## rock-salt SrPo, Po-site Te, substituted fraction x = 1/16
TM results
theoretical largest gap near EF: 1.596 eV
theoretical HOMO-LUMO gap: 1.596 eV

## Sc₃GaN₄ (Pmmm, #47)
HSE06 results
theoretical largest gap near EF: 1.474 eV
theoretical HOMO-LUMO gap: 1.474 eV

## NaNiAsO₄ (R-3, #148), O-site Cl (3-fold site), substituted fraction x = 1/24
HSE06 results
remark: doubtful: the cell isn't fully relaxed
theoretical largest gap near EF: 1.936 eV
theoretical HOMO-LUMO gap: 1.936 eV
cell spin magnetic moment: 11 μB
maximum spin magnetic moment on a single atom: 1.759 μB

## Mg₂Si₂PAs₃ (C2, #5), P-site S, substituted fraction x = 1/4
r²SCAN-L results
theoretical largest gap near EF: 1.357 eV
theoretical HOMO-LUMO gap: 0.000 eV

## Mg2SnSiN4 (I-42m), P substituting for N, 12.5% P
HSE06 results
theoretical largest gap near EF: 1.423 eV
theoretical HOMO-LUMO gap: 1.423 eV

## CsAgC₂ (P4₂/mmc, #131), neutral H interstitial, simulation box of 32 atoms
DD-r²SCANH results
remark: doubtful
theoretical largest gap near EF: 2.556 eV

## Ba2SrO3 (Immm), Br substituting for O (site 2 of 2), 6.67% Br
HSE06 results
theoretical largest gap near EF: 3.492 eV
theoretical HOMO-LUMO gap: 0.000 eV

## Ga8Se3S5 (P1), neutral S-on-Se antisite (site 1 of 3), 32-atom cell
PBE0 results
theoretical largest gap near EF: 2.850 eV
theoretical HOMO-LUMO gap: 2.850 eV

## zinc-blende CdS (F-43m, #216)
HSE06@PBE results
theoretical largest gap near EF: 2.108 eV
theoretical HOMO-LUMO gap: 2.108 eV
lab value: band gap 2.42 eV (sphalerite, 298 K)

## Zn₂SnGeAs₄ (I-4, #82)
r²SCAN+rVV10 results
theoretical largest gap near EF: 0.537 eV
theoretical HOMO-LUMO gap: 0.537 eV

## B₄PAsSb₂ (R3m, #160), neutral Sb vacancy (site 2 of 2), simulation box of 32 atoms
DD-RSH-CAM results
theoretical largest gap near EF: 0.320 eV
theoretical HOMO-LUMO gap: 0.320 eV
cell spin magnetic moment: 1 μB
maximum spin magnetic moment on a single atom: 0.331 μB

## YAgS2 (Pnma), neutral Y interstitial, 32-atom cell
LDA results
theoretical largest gap near EF: 0.736 eV
theoretical HOMO-LUMO gap: 0.000 eV

## Cd₄HgZnSe₆ (P3m1, #156), Cd-site Ag (site 3 of 4), substituted fraction x = 1/16
r²SCANh results
remark: doubtful: a missing or small moment may come from starting with too little spin, or none
theoretical largest gap near EF: 0.777 eV
theoretical HOMO-LUMO gap: 0.000 eV
cell spin magnetic moment: 0.000 μB
maximum spin magnetic moment on a single atom: 0.000 μB

## Mg₂ZnO₃ (P4₂/mmc, #131), Zn-site Cd, substituted fraction x = 1/8
PBEsol results
theoretical largest gap near EF: 1.953 eV
theoretical HOMO-LUMO gap: 1.953 eV

## YCuO₃ (Pnma, #62), neutral native O interstitial, simulation box of 40 atoms
DD-RSH-CAM results
remark: doubtful: the cells may be in different spin or electronic states, so their differences needn't come from the stated change
theoretical largest gap near EF: 0.997 eV
theoretical HOMO-LUMO gap: 0.997 eV
maximum spin magnetic moment on a single atom: 1.283 μB

## Pb₆SSe₂Te₃ (P1, #1), neutral Pb vacancy (next to 2 Se and 4 Te), simulation box of 24 atoms
HSE06 results
theoretical largest gap near EF: 0.849 eV
theoretical HOMO-LUMO gap: 0.000 eV

## K₂Pb₂O₃ (I2₁3, #199), Pb-site Bi, substituted fraction x = 1/8
PBEsol results
theoretical largest gap near EF: 1.206 eV
theoretical HOMO-LUMO gap: 0.000 eV

## SrHOI (C2/m, #12), Sr-site La, substituted fraction x = 1/8
BLYP results
remark: doubtful: the moment doesn't fit the electron count, so bands are partly filled on this k-mesh
theoretical largest gap near EF: 3.921 eV
theoretical HOMO-LUMO gap: 0.000 eV

## InGaAlP₃ (P2₁, #4), In-site Tl, substituted fraction x = 1/8
DSH results
theoretical largest gap near EF: 2.293 eV
theoretical HOMO-LUMO gap: 2.293 eV

## Sr₂PtNiO₆ (R-3, #148), neutral Pt-on-Ni antisite defect, simulation box of 40 atoms
PBE0 results
remark: doubtful
theoretical largest gap near EF: 1.128 eV
theoretical HOMO-LUMO gap: 1.128 eV

## SrMg₂Ti₂O₇ (Imm2, #44)
DD-r²SCANH results
theoretical largest gap near EF: 4.552 eV
theoretical HOMO-LUMO gap: 4.552 eV

## CuHfNS (R-3m, #166), S-site O, substituted fraction x = 1/8
HSE06 results
theoretical largest gap near EF: 1.808 eV
theoretical HOMO-LUMO gap: 1.808 eV

## K₃Cu₃As₂ (R-3m, #166)
LDA results
theoretical largest gap near EF: 1.224 eV
theoretical HOMO-LUMO gap: 1.224 eV

## BiIn2SbTe6 (Cm)
r²SCAN+D3(BJ) results
theoretical largest gap near EF: 0.217 eV
theoretical HOMO-LUMO gap: 0.217 eV